| Formula | Space group | System | Method | Remark | Result |
|---|---|---|---|---|---|
| hydroxylated monoclinic HfO$_{2}$($\bar{1}$11) with terminal and bridging OH densities of 2.3 and 2.3 nm⁻² respectively | - | band of the O-H stretch of OH bonded to Hf (one mode per cell) at the reacting site before the step O-H* + Si2Cl6 → O-Si(SiCl3)Cl2* + HCl (SiCl3 = trichlorosilyl), simulation cell of 1.3 nm² | rev-vdW-DF2 | such values missed their lab check in r2SCAN+rVV10 | harmonic vibrational frequency 3684 cm-1 |
| GaEt3 adsorbed on Ge(100)-(2×1), with one OH and one H on each dimer, and every OH on the same side of the row | - | not dissociated, surface concentration 0.78E14 cm-2 | rev-vdW-DF2//r²SCAN+rVV10 | not checked against measurements; at best metastable, as a reacted form is lower in r2SCAN+rVV10 | adsorption energy (negative if bound) -1.03 eV |
| c-C(CH$_{3}$)(Si)CHCHCHCH adsorbed on HfSi(210) with Si termination (cell axes b < c < a) | - | - | rev-vdW-DF2 | some starts fell apart, so it may be short-lived | net QTAIM charge on the adsorbate -0.55 e; adsorption-induced work function change at a coverage of one adsorbate per 1.07 nm² -0.44 eV; upper end of the adsorbate's harmonic vibrational spectrum 3133 cm-1 |
| second transition state in the aqueous cleavage of the Hf-O bond of Hf(OH)3-OY(OH)2(H2O) (a cluster model of doped or mixed HfO2) by F⁻ | - | 3 further explicit waters, etchant at 1 mol/L, a path on which the metal first binds the new group; at this point: Hf-O breaks | B3LYP-D4/C-PCM | - | unsigned wavenumber of the imaginary mode 78 cm-1 |
| Mo(110)/a-Al$_{2}$O$_{3}$/Mo(110) stack with 6.2 extra O atoms per nm² | - | O atom (bonded to 2 Al at 1.70 to 1.72 Å with an angle of 142°; 3.1 Å from the defect's centre; 2.7 Å into the amorphous Al2O3 from the electrode's outer plane) at Si on Mo's site (0.3 Å into the electrode from the electrode's outer plane) in a stack | PBEsol ΔSCF on r²SCAN geometries | atoms' shifts narrowly missed their lab check; one small model of the interface; the stack has a lower, rebuilt form; the oxide's binding energies are probably too high | O 1s BE (vs. E$_{F}$, calibrated to one measured line) 530.34 eV |
| gaseous RuCpH | - | name: (cyclopentadienyl)hydridoruthenium | binary-encounter-Bethe (BEB) theory on G0W0 levels//ωB97X-D3(BJ) | not checked against measurements | 8 eV total electron ionisation (EI) cross-section 0.147 Å²; 10 eV total electron ionisation (EI) cross-section 1.26 Å²; 12 eV total electron ionisation (EI) cross-section 2.83 Å²; 15 eV total electron ionisation (EI) cross-section 5.32 Å²; 20 eV total electron ionisation (EI) cross-section 9.45 Å²; 30 eV total electron ionisation (EI) cross-section 15.0 Å² |
| zinc selenide | - | Li–Cl complex (Li$_{\mathrm{Zn}}$–Cl$_{\mathrm{Se}}$), charge 0, C3v symmetry, atom: the defect's Li, with 1 Cl and 3 Se as neighbours | r2SCAN | - | on-site force constant along the stiffest axis (all other atoms fixed) 3.35 eV/Å²; second-largest eigenvalue of the single-atom Hessian (all other atoms frozen) 3.33 eV/Å²; minimum principal value of the onsite force-constant tensor Φ$_{ii}$ (all other atoms clamped) 2.43 eV/Å² |
| the reaction Zr(C2H5)F3* → Zr(C2H4)F3* + H* on Al-terminated D023-ZrAl3(110) | - | - | optB88-vdW//rev-vdW-DF2 | this method puts whole depositions too far uphill | Δ$_{r}$E for separately adsorbed species 0.04 eV |
| indium(III) oxide | Ia$\bar{3}$, cubic | bixbyite-type, [110] tensile loading, all other stress components relaxed | r2SCAN | - | lateral strain ε$_{lat}$ normal to the plane containing the load axis and [001] at 15% longitudinal tensile strain -3.9 %; lateral strain ε$_{lat}$ normal to the plane containing the load axis and [001] at 16.2% longitudinal tensile strain -4.2 %; lateral strain ε$_{lat}$ normal to the plane containing the load axis and [001] at 17.5% longitudinal tensile strain -4.5 % |
| alpha-quartz germania | - | Si–Al complex (Si$_{\mathrm{Ge}}$–Al$_{\mathrm{Ge}}$), charge +1, spin 1, about C1 symmetry, nucleus: O with 1 Al at 1.68 Å and 1 Ge at 1.73 Å, 2.95 Å from the atom with the most spin | HSE06 | - | oxygen-17 hyperfine interaction tensor eigenvalue closest to zero 1.89 MHz; ¹⁷O HFC principal value A$_{ii}$ (second largest in magnitude) -3.49 MHz; principal component of A(¹⁷O) with the largest absolute value -18.9 MHz; core contribution to the ¹⁷O Fermi contact term 7.31 MHz |
| a-SiO$_{2}$ surface model carrying 1.4 free OH per square nanometre | - | one impact of a neutral 25 eV Xe atom, incidence ⊥ surface, O 0.34 Å off the incident axis at depth 0.6 Å, Si 1.46 Å off it at depth 1.2 Å, slab T = 0 K, depth from the top host atom (+ below, − above) | r²SCAN molecular dynamics | one trajectory, not a mean; a learned potential made the glass | depth z of the projectile 64.3 fs into the simulation 0.13 Å; depth z of the projectile 85.3 fs into the simulation 0.71 Å; depth z of the projectile 176.8 fs into the simulation 2.22 Å; depth z of the projectile 295.3 fs into the simulation 3.31 Å; depth z of the projectile 416.8 fs into the simulation 3.11 Å; depth z of the projectile 578.8 fs into the simulation 2.10 Å |
| intermediate of the gas-phase ligand exchange Nb(N(CH3)2)5 + AlH(CH3)2 → NbH(N(CH3)2)4 + Al(N(CH3)2)(CH3)2 | - | spin multiplicity 1, containing both the breaking and the forming bonds | PBE0-D3(BJ)//ωB97X-D3(BJ) | not checked against measurements | H − H(separated reactants) at 298 K -146.7 kJ/mol |
| oxidation of the Ge–H bond in the Ge cluster model Ge(GeH$_{3}$)$_{3}$-H by H$_{2}$SO$_{5}$ in aqueous solution | - | 3 extra explicit H2O, preassociated etchant at 1 mol/L, concerted oxidation | ωB97M-V/C-PCM//B3LYP-D4 | this method missed its lab check; the change with temperature is unreliable; B3LYP-D4 and ωB97M-V disagree, so the saddle may be misplaced; probably too high, as this functional overestimates saddles with a long O-O bond; ωB97M-V's barriers for Ge and SiGe are far above those from measured etch rates | log10 k (Eyring, per bond, k in s⁻¹, 80 °C, 1 M preassociated etchant) -10.5; log10 k (Eyring, per bond, k in s⁻¹, 130 °C, 1 M preassociated etchant) -8.7 |
| the reaction Si2H6* → 2 SiH3* on Si-terminated C54-TiSi2(111) precovered with 1.7 C6H6 per nm² | - | 1.82 nm² cell | harmonic transition-state theory on r²SCAN+rVV10//rev-vdW-DF2 | the same calculation in rev-vdW-DF2 missed its lab check on clean surfaces' barriers; the saddle is mainly another motion than the bond's breaking; further bonds break past the saddle | log10 of the reverse rate constant in s⁻¹ at 300 °C, per site at unit coverages 9.3; log₁₀ of the reaction probability per gas-surface collision at 300 °C, without blocking by the layer 0.0 |
| reaction H2* → 2 H* on Si-terminated TaSi2(10-12) precovered with 15.7 H per nm² | - | A = 1.53 nm² | harmonic transition-state theory on rev-vdW-DF2 | this method missed its lab check on clean surfaces' barriers; the surface itself rearranges; the layer rearranges into a lower form than its reference; the layer has a lower arrangement that the search missed; counts from the reactant's rearranged layer; the search may have missed a lower arrangement of the layer; DFT didn't follow the whole path | decadic logarithm of the forward rate coefficient in s⁻¹ at 200 °C -1.6; decadic logarithm of the forward rate coefficient in s⁻¹ at 300 °C 0.4; decadic logarithm of the forward rate coefficient in s⁻¹ at 400 °C 1.7 |
| Ga(C$_{2}$H$_{5}$)$_{3}$ + CH$_{3}$ → Ga(C$_{2}$H$_{4}$)(C$_{2}$H$_{5}$)$_{2}$ + CH$_{4}$ (abstraction, gas phase) | - | - | transition-state theory with Eckart tunneling on PW6B95-D3(BJ)//ωB97X-D3(BJ) | - | common logarithm of the high-pressure limiting rate coefficient in cm³ molecule⁻¹ s⁻¹ at 100 °C -17.3; common logarithm of the high-pressure limiting rate coefficient in cm³ molecule⁻¹ s⁻¹ at 200 °C -16.5; common logarithm of the high-pressure limiting rate coefficient in cm³ molecule⁻¹ s⁻¹ at 300 °C -15.9; common logarithm of the high-pressure limiting rate coefficient in cm³ molecule⁻¹ s⁻¹ at 400 °C -15.5 |